First-principles data

compound, symmetry, system, functional, result
Cd1 Mg1 O4 Zn2, P3m1, -, MACE-MPA-0 (machine-learned potential), volume 13.4 Å³/atom
Fe1 Mn1 Ni1 Pd1, P4mm, "+1.12% shear, axes [100] and [001]", PBEsol, net moment 1.85 μB/atom